- YIr2P2 (space group P4/nmm), (100)-oriented surface, 8.2 Å thick: DFT-PBEsol work function 4.29 eV
- Ti2InN (space group R3m), (11-20)-oriented surface, 4.6 Å thick: DFT (LDA) (remark: doubtful: it includes the strain energy of another functional's geometry) surface energy 2.11 J/m²
- MgNbOsGa (space group F-43m), (110)-oriented surface, 6.6 Å thick: MS1 (remark: doubtful: it includes the strain energy of another functional's geometry) surface energy 2.03 J/m²
- delafossite YbAgO2: DFT-r2SCAN density of states within about 0.4 eV of the Fermi level 2.188 states/eV per atom
- ZrTaV2Ge2 (space group P4mm): HSE03 density of states within about 0.4 eV of the Fermi level 0.354 states/eV per atom
- CaCu2Al (space group R-3m): DFT-r2SCAN volume 19.3 Å³ per atom
- TiRhAs (space group P-62m): DFT-HSE06 calculated band gap 0.00 eV
- Mn2GeO4 (space group Pbam): DFT-r2SCAN (remark: not the ground state) net magnetic moment 1.43 μB per atom